First-principles data

LaMnTiSi₂ (I4̄m2) by DFT (LDA) => ΔH_f -0.6 eV/atom
Al₄NAs₂Sb (R3m) by MACE-MPA-0 (machine-learned potential) (remark: without LO-TO splitting) => maximum zone-center phonon frequency (no LO-TO splitting) 674 1/cm
CaBi₂NbO₆ (R3) by DFT-r2SCAN => power reflection coefficient at 589 nm 14.49 %, index of refraction n for 589 nm light 2.088, absorption index k at 589 nm 0.481, index of refraction n for 193 nm light 2.098, absorption index k at 193 nm 1.781
In4Hf2WO12 (P1) by PET-MAD-S 1.6 (machine-learned potential) => frequency of the lowest Γ-point optical mode (negative values denote imaginary frequencies) 101.2 1/cm
monoclinic benzene (C₆H₆), +3% (001) biaxial strain, out-of-plane dimension fixed by DD-PBE0 => calculated minimum vertical band gap 7.292 eV
Na₂AgTlF₆ (R3), at 7.5 GPa by DD-RSH-CAM => calculated minimum vertical band gap 5.601 eV
Hf2CoN2 (I4/mmm) by r²SCAN-L (remark: doubtful) => net magnetization 0.1 μ_B/atom
Ba₃SrCu₄O₈ (Cm), (010) plane strained biaxially by +3% by DFT-PBEsol => average in-plane stress (σ_xx + σ_yy)/2 (tensile > 0) 4.773 GPa
CdGa₄P₄S (R3m), (101̄0) plane strained biaxially by -0.75% by DFT-PBEsol => strain energy 1.366 meV/atom, average in-plane stress (σ_xx + σ_yy)/2 (tensile > 0) -1.253 GPa
α-Bi2O3 (P21/c), +2% uniaxial strain along [100], other dimensions held by DFT-PBEsol => electron effective mass m* 0.79 m0
V2GaC (R-3m) by PET-MAD-S 1.6 (machine-learned potential) => ΔH_f -0.6 eV/atom
Zr₂Ti₂IrCu (P4/mmm) by r²SCAN+SOC => density of states within about 0.2 eV of the Fermi energy 0.509 states/eV per atom
TiNb₃Co₂Si₄ (C2) by DFT-HSE06 => calculated E_g 0.0 eV
trisodium hexafluorochromate (Na₃CrF₆) (P3̄1c) by DFT-PBEsol => C44 17.53 GPa, largest local magnetic moment (spin contribution) 2.342 μB, Hill-averaged Poisson ratio 0.303, v_L (polycrystal) 4.695 km/s, shear sound speed (polycrystalline) 2.497 km/s, Debye temperature from elastic wave velocities 347.9 K
Cs₂NaNbOCl₅ (I4mm) by DFT-PBEsol => volume 26 Å³/atom
CsKCa₂P₂ (P4mm) by DFT-r2SCAN => direction-averaged hole mass m_h (harmonic mean) 0.837 m0, optical transition energy (median) 4.369 eV